First-principles data

r2SCAN+rVV10 predicts that RbNa3Ag2Sb2 (Pm, #6) has a CBM effective mass of 0.27 m_0.
DFT-r2SCAN gives SrPdAs (P-6m2, #187) a real dielectric function ε_1(633 nm) of 2.9 and an ε″(633 nm) of 8.8.